crystal	symmetry	functional	remark	result
trigonal thallium lanthanum cadmium selenide TlLaCd3Se5	P3m1	DD-r2SCANH with spin-orbit coupling	-	excess of the least direct gap over the band gap by DD-r2SCANH 0.05 eV
tetragonal terbium rhodium phosphide TbRh2P2	P4/nmm	a learned potential, at 300 K with vibrations, on a structure that the potential relaxed and DFT didn't	-	volume at 300 K with vibrations by a learned potential 15.83 Å³ per atom
cubic lithium zinc germanide LiZn2Ge	Fm-3m	DFT-r2SCAN	-	volume 15.5 Å³ per atom
NaLaGeI3Br3	P3	DFT-PBE	-	formation energy -1.22 eV per atom
orthorhombic stannous oxide	Pbca	a calculation of effective masses (r2SCAN on HSE06's structure, without spin-orbit coupling)	-	distance from the holes' edge to the other spin's 0.00 eV; mean mass of the heavier carrier in r2SCAN 0.79 mₑ
hexagonal vanadium gold carbide V2AuC	P6_3/mmc	DFT-r2SCAN	-	plasma energy in r2SCAN 4.23 eV; resistivity at 300 K of a square wire 8 nm wide in r2SCAN 33.8 μΩ cm; phonon-limited resistivity at 77 K by Ziman's formula in r2SCAN 1.63 μΩ cm; rise of the phonon-limited resistivity with temperature at 300 K in r2SCAN 0.42 % per K; Drude lifetime of the electrons at 300 K 15.3 fs; ratio of the highest to the lowest resistivity by direction in r2SCAN 1.16
BPO4	Cm	DFT-HSE06	-	theoretical band gap 8.40 eV
Ca3Pt	P6322	r2SCAN, for the best-conducting or the mean polarisation	above a zero of ε1 at 3.35 eV that is too damped to count	energy of the lowest plasmon for the best-conducting or the mean polarisation 10.17 eV
tetragonal YAsTe	I4/mmm	r2SCAN+rVV10	-	formation energy -1.32 eV per atom
triclinic CaHAsO4	P1	DFT-r2SCAN	-	electronic permittivity 2.89; lowest optical vibration at Γ 69 cm⁻¹; highest vibration at Γ, with the longitudinal shift 2853 cm⁻¹; mean frequency of the polar vibrations 184 cm⁻¹
BeNiF6	R-3	DFT-r2SCAN	-	density 4.10 g/cm³; energy above competing phases 66 meV/atom; cohesive energy 3.95 eV/atom
monoclinic SbIO2F4	C2	r2SCAN+D4	-	volume 15.9 Å³ per atom